| formula | system | method | remark | distance from Si to its nearest bonded O neighbour [Å] | distance from Si to its farthest bonded O neighbor [Å] | bond length d(Si-C) [Å] | length of the Si-C bond to the adsorbed species [Å] |
|---|---|---|---|---|---|---|---|
| amorphous SiO2 with 4.1 Si-CH3 per nm² | surface Si atom (bonded to 2 O and C, and to C of the adsorbate; 1.8 Å below the adsorbate-free surface's top heavy atom) beside reacted GaMe3 (split into C2H6Ga (on O) and CH3 (on Si)), coverage 0.69 per nm² | r2SCAN+rVV10 | one small patch, and a learned potential made the glass; other products may be lower | 1.64 | 1.66 | 1.86 | 1.86 |